First-principles data

With r²SCAN+rVV10//rev-vdW-DF2, we obtain for CH3CH2C(a) → CH3CHC(a) + H(a) on Ti5Si3(0001)-Si/Ti (remark: the same calculation in rev-vdW-DF2 missed its lab check; run without spin, with rev-vdW-DF2's change with spin added; the program warned about an electronic state; the barrier may be too low, as DFT didn't follow the whole path) an activation energy from the adsorbed reactant of 0.87 eV.